Simulation summary

rev-vdW-DF2 predicts that SnGeB4O6F4 (Cm) (remark: doubtful) has an average electron effective mass of 1.44 m_e. DFT (r2SCAN) gives Cs2SnCl4Br2 (I4/mmm) an average electron effective mass of 0.53 m_e. DFT-LDA gives Li3S3SeV (R3m, #160) an average electron effective mass of 1.86 m_e. DFT (r2SCAN) gives O4SiTi (Pmmm, #47) (remark: doubtful) an average electron effective mass of 1.19 m_e. EV93 gives CdK2SiTe4 (I-42m, #121) an average electron effective mass of 0.42 m_e. DFT (r2SCAN) gives ordered CsKTe0.25Se0.75 (I4mm, #107) an average electron effective mass of 0.29 m_e. DFT-LDA predicts that AsNO (Cc, #9) has an average electron effective mass of 0.56 m_e. r2SCAN+D3(BJ) predicts that Cl2FrK (R-3m, #166) has an average electron effective mass of 0.40 m_e.